Computed values

RuNiAl₁₂ intermetallic (Amm2, orthorhombic), neutral aluminum vacancy (next to 9 Al and 2 Ni), 28-atom simulation cell, with respect to the elemental phases / r²SCAN / defect formation energy: 0.2 eV
Sc₂HfPd₉ intermetallic (P4/mmm, tetragonal), neutral palladium vacancy (site 1 of 4), 24-atom simulation cell, with respect to the elemental phases / PET-OMat-S (machine-learned potential) / defect formation energy: 2.1 eV
ordered In₀.₈Al₀.₂P₀.₄As₀.₆ (Imm2, orthorhombic), neutral arsenic-on-indium antisite defect (site 3 of 4), 30-atom simulation cell, with respect to the elemental phases / HSE06 (remark: doubtful: it includes the strain energy of another functional's geometry) / defect formation energy: 2.2 eV
CaPt2AlGe (P4/nmm), neutral Al vacancy, 30-atom cell, from the pure elements / HSE06 (remark: doubtful: it includes the strain energy of another functional's geometry) / defect formation energy: 2.4 eV
Ca₂Pt₆Si₃ (calcium platinum silicide) (P31m, trigonal), neutral calcium vacancy, 33-atom simulation cell, with respect to the elemental phases / PBEsol / defect formation energy: 3.8 eV
ordered In₀.₆Ga₀.₂Al₀.₂Sb (Imm2, orthorhombic), neutral indium vacancy (site 2 of 3), 30-atom simulation cell, with respect to the elemental phases / PBEsol / defect formation energy: 2.2 eV
ordered WS₁.₅Se₀.₅ (Pc, monoclinic), neutral tungsten self-interstitial, 48-atom simulation cell, with respect to the elemental phases / MACE-MPA-0+D3(BJ) (machine-learned potential) / defect formation energy: 3.0 eV
Si₅C₇ (Pm, monoclinic), neutral carbon vacancy (site 5 of 7), 24-atom simulation cell, Si-rich chemical potentials / PBEsol / defect formation energy: 1.7 eV